## Ca at the Σ5 (001) twist grain boundary in bcc Mo, one solute atom per 0.99 nm²
GGA-PBEsol results
remark: only its sign in r2SCAN was checked against measurements
change in Griffith work of interfacial separation per solute atom (Rice-Wang, negative if embrittling), solute at the energetically preferred site on either fracture surface: -3.60 eV

## reaction Al(N(CH3)2)2(iPr-amd)* → Al(N(CH3)2)2* + iPr-amd* on Al/Cu-terminated θ-CuAl2(101), iPr-amd: N,N'-diisopropylacetamidinate
harmonic transition-state theory on optB88-vdW//rev-vdW-DF2 results
remark: the same calculation in rev-vdW-DF2 missed its lab check on barriers; the surface itself rearranges; DFT didn't follow the whole path
log₁₀ of the forward rate constant kf (s⁻¹) at 200 °C: -1.3
log₁₀ of the forward rate constant kf (s⁻¹) at 300 °C: 1.1
log₁₀ of the forward rate constant kf (s⁻¹) at 400 °C: 2.7
log10 kb (s⁻¹ per site, unit coverages) at 300 °C: 1.5
log10 of the reactive sticking coefficient at 300 °C: -3.4

## clean NiSi(010) slab (Miller indices referred to the Pnma cell with b shortest), N atom (bonded to 2 C and Hf) of intact adsorbed Hf(NEtMe)4, coverage 0.44 per nm²
RPBE ΔSCF on r²SCAN+rVV10 geometries results
remark: not checked against measurements; the thin slab distorts; the surface is metastable, as it has a lower form; a charge-transfer final state, so the main line may lie higher
core-level N 1s binding-energy shift (relative to N bonded to 2 C and Hf in gaseous Hf(NEtMe)4, after adding the adsorbate-free surface's work function): 0.44 eV

## monoclinic HfO2, complex of a substitutional indium impurity at the hafnium site and a substitutional titanium impurity at the hafnium site (In_{Hf}–Ti_{Hf}), charge -1
r²SCAN results
remark: such values missed their lab check
O 1s BE shift vs. defect-free bulk in the initial-state approximation (single atom 4.1 Å from the defect centre, higher-valued of 2 environments at this distance): -0.30 eV

## low-density amorphous InGaZnO4 (5.53 g/cm³), O atom (neighbours Ga at 1.92 Å (which has 4 O), Zn at 1.97 Å (4 O), Zn at 2.04 Å (3 O), In at 2.17 Å (5 O); 3.02 Å from the defect) at an O vacancy with one H 2.6 Å away (charge 0; as H on metal; the missing O was bonded to 1 Ga and 3 Zn; the metals nearest to the vacant site are Ga at 2.0 Å, Zn at 2.3 Å, Zn at 2.6 Å, Zn at 2.8 Å and Zn at 3.3 Å)
r²SCAN results
remark: not checked against measurements; a learned potential made the glass; the structure isn't a minimum in HSE06; it may ionize in a larger cell; this form is never the stable one in HSE06
A_iso(¹⁷O): -92.0 MHz
principal ¹⁷O hyperfine coupling constant of smallest magnitude: -84.0 MHz
intermediate-magnitude ¹⁷O A-tensor principal component: -84.0 MHz
largest-magnitude principal component of the oxygen-17 hyperfine interaction: -107 MHz

## reaction Ru(chd)(CO)3* → Ru(chd)(CO)2* + CO* on Ru(10-15) precovered with 5.9 CO per nm², 1.69 nm² cell, chd: 1,3-cyclohexadiene
r²SCAN+rVV10//rev-vdW-DF2 results
remark: the same calculation in rev-vdW-DF2 missed its lab check on clean surfaces' barriers; the clean surface was searched harder than the layer; it binds differently on the clean surface
change in apparent activation energy relative to the clean surface, both measured from the gas phase: 0.39 eV

## gaseous ZrCl(NH2)2, name: diamidochlorozirconium
binary-encounter-Bethe (BEB) theory on G0W0 levels//ωB97X-D3(BJ) results
remark: not checked against measurements
k_ion (Maxwellian electrons, kBT = 2 eV): 1.1e-15 m³/s
k_ion (Maxwellian electrons, kBT = 3 eV): 5.7e-15 m³/s
k_ion (Maxwellian electrons, kBT = 5 eV): 2.8e-14 m³/s
k_ion (Maxwellian electrons, kBT = 10 eV): 1.2e-13 m³/s

## substrate-free ZrO2 film 6 cation layers thick, cut parallel to the (101) plane of the tetragonal P42/nmc crystal, indexed on a 3.6 × 3.6 × 5.2 Å cell, with 2 H2O taken up on each face, doped with 2 N for O and 1 O vacancy per 45 Å² cell, dopants in the middle layers
r²SCAN+rVV10 results
remark: not checked against measurements; sensitive to the arrangement of H
magnitude of the change in the vacuum-level step ΔE_vac due to doping: 0.17 eV

## B on C's site with added H near the interface of SiO2 on the polar faces of 4H-SiC, 1.3 Å into the 4H-SiC from interface 1, the Si face, (0001), of 4H-SiC against SiO2
HSE results
remark: one site in one model; its depth differs with its charge; not checked against measurements
dissociation energy to interstitial H 7.0 Å inside the 4H-SiC, Fermi level at the top of the 4H-SiC valence band: 1.68 eV
energy to release H into an interstitial site 7.0 Å into 4H-SiC, Fermi level mid-gap in 4H-SiC: 2.27 eV
hydrogen binding energy (> 0 if bound) relative to the interstitial 7.0 Å within 4H-SiC, EF at the CBM of 4H-SiC: -0.42 eV

## pristine rhodium (111) substrate, surface Rh atom (bonded to 9 Rh, and to Pt of the adsorbate; level with the adsorbate-free surface's top heavy atom; one of 2 alike) beside intact adsorbed Pt(MeCp)Me3, coverage 1.01 per nm²
r²SCAN ΔSCF on r²SCAN+rVV10 geometries results
remark: its lab check passed, but had no case like this; partly dissociated, with a bond stretched by over 18%
Rh 3d5/2 BE (vs. EF, one-point calibration to experiment): 306.73 eV
Rh 3d5/2 chemical shift referenced to the substrate's own Rh 3d5/2 line: -0.49 eV
ΔBE_initial(Rh 3d5/2) vs. substrate peak: -0.56 eV
relaxation contribution to the Rh 3d5/2 chemical shift with respect to the substrate peak: 0.07 eV

## interstitial O in a non-crystalline In-Ga-Zn mixed oxide (In:Ga:Zn = 4:2:3 by moles of metal), at a site where it rests at charge 0 as a peroxide ion, with O bonded to In at 2.14 Å, In at 2.25 Å, In at 2.34 Å, and O bonded to In at 2.15 Å, Fermi level at the conduction band minimum, against ½O2
DD-PBE0 results
remark: a learned potential made the glass; not checked against measurements, and a related check on crystals missed; a single hole may be bound too weakly; one site in one model
formation energy of the defect in the -1 charge state: 0.33 eV

## Ag (space group #225), substitutional Ru on the Ag site at the 1/2⟨110⟩ edge dislocation, Burgers vector 1/2⟨110⟩, line along ⟨112⟩, glide plane (111), one defect per 9.9 Å of line
GGA-PBEsol results
remark: the same calculation in r2SCAN missed its lab check
defect–dislocation binding energy, positive for attraction: 0.04 eV